Computed values

r2SCAN on HSE06 geometries run on HfO2 (space group Pca21), C on O's site next to a vacancy of O, charge +1, spin 1/2, on the O site with 4 Hf at a mean 2.18 Å and the O site with 4 Hf at a mean 2.18 Å, about C1 symmetry, nucleus: Hf with 5 O at 2.04 to 2.20 Å and 1 C at 2.18 Å, 2.18 Å from the atom with the most spin (remark: this charge is never the stable one; the electron may be partly the host's own) finished: N↑ − N↓ in the atom's Voronoi cell = 0.005 electrons